Simulation summary

monoclinic Al2Ga4N5P (space group #8) / r2SCAN / computed minimum direct band gap 0.431 eV
Lu2Si2S7 (space group C2/m) / vdW-DF-C09 / computed minimum direct band gap 1.918 eV
Ca2MgO3 (space group P-3m1) / PBEsol / computed minimum direct band gap 4.333 eV
BaCaSnAs2 (space group Cmc21) / HSE06 / computed minimum direct band gap 1.239 eV
BaCaCdP2 (space group Cmc21), on the lattice of BaCaZnP2 / AM05 / computed minimum direct band gap 1.061 eV
monoclinic HgAu2SiSe3Te (space group #8) / sX-LDA / computed minimum direct band gap 0.205 eV
monoclinic ordered WSe1.25Te0.75 (space group #8), +2.4% uniaxial deformation along [010] / HSE06@PBE / computed minimum direct band gap 1.443 eV
monoclinic C38H22 (space group #14), pressure: 2 GPa / HSE06+D3 / computed minimum direct band gap 1.964 eV
scheelite strontium tungsten oxide (space group #88), -2.4% biaxial strain parallel to (110) / HSE06 / computed minimum direct band gap 5.986 eV / strain energy 8.127 meV per atom / mean biaxial stress (tension positive) -3.201 GPa
cubic MoHgBa2O6 (space group #225) / PBEsol / computed minimum direct band gap 2.086 eV
SnPt2S3Se3 (space group Cm) / HSE06 / computed minimum direct band gap 1.266 eV
MgS (space group P3m1) / HSE06 / computed minimum direct band gap 4.525 eV / harmonic mean of the directional hole effective masses 0.852 m₀
Sr4SeTe3 (space group Cmmm) / LDA / computed minimum direct band gap 1.708 eV
monoclinic C2H9N4Se4P (space group #9) / HSE06+D3(BJ) / computed minimum direct band gap 3.247 eV / harmonic mean of the directional hole effective masses 2.390 m₀
tetragonal lead orthostannate (space group #139) / HSE06 / computed minimum direct band gap 3.158 eV
C9H5N (space group P-1), +1.5% biaxial strain in the (001) plane, other dimensions held / r²SCANh (remark: doubtful: a control may not isolate what it is meant to, or may not be quite as described) / computed minimum direct band gap 3.780 eV
Pb2CdSnSe4 (space group R3m) / HSE06 / computed minimum direct band gap 0.680 eV
Sr2Ca2SiGe (space group Imma), +3% biaxial strain in the (001) plane / WC / computed minimum direct band gap 0.645 eV
orthorhombic Zn3SeTe2 (space group #21), +0.75% biaxial strain parallel to (001) / GLLB-SC / computed minimum direct band gap 0.598 eV
monoclinic C4H5N2O3P (space group #14) / r²SCAN+D3(BJ) / computed minimum direct band gap 2.991 eV
monoclinic C20H8S2 (space group #14), pressure: 6 GPa / rMS-RPBEl / computed minimum direct band gap 2.046 eV
monoclinic Hg4PbCdSe2Te4 (space group #5) / DD-RSH-CAM / computed minimum direct band gap 1.976 eV
ZnSnF6 (space group R-3) / rMS-RPBEl / computed minimum direct band gap 4.077 eV
orthorhombic Zr3SrBa2O9 (space group #25) / PBEsol / computed minimum direct band gap 3.424 eV